First-principles data

Formula & System & Method & Remark & Result \\
\hline
surface-hydroxylated m-HfO₂(1̄11) (2.3 OH_t and 2.3 OH_br per nm²) & intact adsorbed HfCp2Cl2, coverage 0.76 per nm² & r2SCAN on r2SCAN+rVV10 geometries & - & ΔE_vac relative to the adsorbate-free surface -0.41 eV \\
the reaction Ru(hfac)2(CO)2* + O* → Ru(hfac)2(CO)* + CO2* on Ru(0001) precovered with 5.0 O per nm² & 1.59 nm² cell, hfac: hexafluoroacetylacetonate & rev-vdW-DF2 & this method missed its lab check on clean surfaces' barriers; the barrier may be too high, as the path starts above the reactants' lowest state; a lower path, on which other bonds change too, may exist & ΔE‡ from the separately adsorbed reactants 1.92 eV \\
monoclinic zirconium(IV) oxide & pair made of interstitial oxygen and zirconium-site titanium, charge +2 & r2SCAN & such values missed their lab check & initial-state O 1s core-level shift ΔEB with respect to the perfect crystal for the atom at 1.1 Å from the defect centre 5.81 eV; initial-state O 1s core-level shift ΔEB with respect to the perfect crystal for the atom at 1.4 Å from the defect centre 3.47 eV; initial-state O 1s core-level shift ΔEB with respect to the perfect crystal for the atom at 1.5 Å from the defect centre 3.41 eV; initial-state O 1s core-level shift ΔEB with respect to the perfect crystal for the atom at 2.1 Å from the defect centre 0.44 eV; initial-state O 1s core-level shift ΔEB with respect to the perfect crystal for the atom at 2.3 Å from the defect centre 0.53 eV; initial-state O 1s core-level shift ΔEB with respect to the perfect crystal for the atom at 2.4 Å from the defect centre 0.50 eV \\
H-terminated Si(100)-(2×1) (one H per dimer atom) & O atom (bonded to H, and to Si of the surface) of intact adsorbed OH, coverage 0.85 per nm² & PBEsol ΔSCF on r2SCAN+rVV10 geometries & its lab check passed, but had no case like this; a bond of the surface opens & BE(O 1s) relative to E_vac of the surface prior to adsorption (single-line experimental calibration) 536.78 eV \\
a-SiO₂ surface at a coverage of 4.1 OH/nm² & band of the N-C stretch of CH2 bonded to C and N (mixed with the rock of CH3 bonded to C; C-C stretch of CH3 bonded to C; the 3rd highest in wavenumber of 3 such; one mode per cell) at the reacting site before the step O-H* + O-Hf(NEtMe)3* → (O)2Hf(NEtMe)2* + HNEtMe (earlier: Hf(NEtMe)4 binds at O-H and loses NEtMe as HNEtMe), 1.5 nm² cell & r2SCAN+rVV10 & one small patch, and a learned potential made the glass & average bond length for the stretching mode 1.463 angstrom; Cartesian IFC between the bonded atoms in the bond direction 18.2 eV/Å²; participation of the named motion in the band 24 % \\
bare Ir(111) & C atom (bonded to H and 2 C, and to Ir of the surface; C-C 1.48 to 1.51 Å, C-surface Ir 2.10 Å; one of 3 alike) of intact adsorbed RuCp2, coverage 0.98 per nm² & r2SCAN on r2SCAN+rVV10 geometries & partly dissociated, with a bond stretched by over 18%; at best metastable, as a reacted form is lower & Q_Bader of C (ground state) -0.07 e; QTAIM charge of C in the presence of the core hole, including the hole's charge -1.05 e; screening electrons gained by the adsorbate with the core hole (Bader count, which overstates charge transfer) 0.94; CLS_max − CLS_min for C 1s over like atoms (initial state) 0.27 eV \\
GaN(10-10), with one F on each top Ga and one H on each top N, after replacing 3.0 N per nm² by 3 F each & removal of one surface atom as GaF3(g), 0.99 nm² cell & r2SCAN+rVV10 & not checked against measurements; a rebuilt layer, which a real surface needn't reach; an upper bound & lowest-energy removal cost among the sites examined, any ligands taken off the surface 2.99 eV \\
Cl/Mo(100) at a coverage of 20.2 atoms/nm² & recoil ejection of Cl from the surface, kick along the outward normal to the Cl atom, which has 1 Cl-Mo bond to the surface and lies 2.27 Å below the highest atom, 0.79 nm² cell at 0 K, one trajectory after a recoil of 5.484 eV & r2SCAN molecular dynamics & - & site-projected magnetic moment of the Cl (atomic spheres) at 9.64 fs 0.01 μ_B; site-projected magnetic moment of the Cl (atomic spheres) at 20.11 fs 0.00 μ_B; site-projected magnetic moment of the Cl (atomic spheres) at 30.98 fs 0.01 μ_B; site-projected magnetic moment of the Cl (atomic spheres) at 42.61 fs 0.05 μ_B; site-projected magnetic moment of the Cl (atomic spheres) at 53.04 fs 0.07 μ_B; site-projected magnetic moment of the Cl (atomic spheres) at 66.41 fs 0.09 μ_B \\
4H-carborundum & pair made of silicon-site beryllium and silicon-site beryllium, 4H polytype, charge -1, spin 1/2, on the hexagonal site of Si and the hexagonal site of Si, about C1 symmetry, nucleus: C with 4 Si at 1.88 to 1.93 Å, 2.96 Å from the atom with the most spin & r2SCAN on HSE06 geometries & - & spin density integrated over the atom's Voronoi cell 0.066 electrons \\
metathesis reaction Ni(CH₂CHCH₂)₂ + GeH₄ → NiH(CH₂CHCH₂) + GeH₃CH₂CHCH₂ in the gas phase & - & ωB97X-D3(BJ) & - & activation entropy at 298 K and 1 bar relative to the separated reactants on the singlet surface -147.8 J/(mol K); ΔE_ZPE (singlet TS minus separated reactants) 8.6 kJ mol⁻¹ \\
unpassivated Si₀.₅Ge₀.₅(100), p(2×2) buckled-dimer reconstruction & etch step NF3(g) → F (on 1 Si) + NF2 (on 1 Ge) (NF3 breaking its N-F bond), 1.22 nm² cell & HSE06-D3(BJ)//r2SCAN+rVV10 & not checked against measurements; one random arrangement of the alloy & energy barrier from the adsorbed reactants to the transition state 0.27 eV; transition state energy ETS referenced to the free reactants 0.11 eV; reverse barrier 4.01 eV; Ea,overall (largest value of later-state energy minus earlier-state energy) 0.27 eV \\
bare anatase TiO2(101) & C atom (bonded to 3 H and Ga; one of 3 alike) of intact adsorbed GaMe3, coverage 0.86 per nm² & HSE06 ΔSCF on r2SCAN+rVV10 geometries & its lab check passed, but had no case like this & BE(C 1s) relative to E_vac of the surface prior to adsorption (single-line experimental calibration) 288.38 eV \\
BeO with 50% cation-site Mg doping in the layered-hexagonal (h-BN-type) phase, layers held planar & stress-free, one quasi-random Be24Mg24O48 cell & HSE06 on r2SCAN+rVV10 geometries & not checked against measurements & valence band top measured from that of the wurtzite phase, using anion alignment 0.65 eV; shift of the conduction band minimum from its wurtzite-phase value, referenced to the anions -0.23 eV \\
ZnSe (F-43m) with Na replacing 1.56% of the Zn atoms (3.4×10²⁰ cm⁻³) & periodic array of neutral dopants, at the undoped r2SCAN lattice, no spin-orbit coupling & LAK on r2SCAN geometries & not checked against measurements & number of free holes contributed by each dopant atom 1 \\
clean Al(111) & band of the Hf-N stretch of N bonded to two C and Hf (mixed with the rock of CH3 bonded to N; 2 modes per cell) at the reacting site after the step Hf(NMe2)4 → Hf(NMe2)3* + NMe2*, 1.1 nm² cell & r2SCAN+rVV10 & such values missed their lab check in r2SCAN+rVV10; the product may have lower forms & harmonic wavenumber of the lowest mode in the band 527 cm^-1; highest harmonic frequency in the band 537 cm^-1 \\
diffusion of the interstitial C along the coincidence interface of Al-terminated θ-CuAl2(001) with O-terminated α-quartz SiO2(0001) & matched at 3:5 surface cells, rotated by 15°, SiO2 strained by 3.5% and -0.4% & r2SCAN & this method missed its lab check; an idealized interface; some host atoms leave their sites in the lowest form & ΔEm ([010]) 1.80 eV; ΔEm ([1̄00]) 1.80 eV; lowest-direction migration energy relative to bulk 0.95 eV; migration barrier in the easiest direction minus the bulk's, plus the segregation energy -0.16 eV \\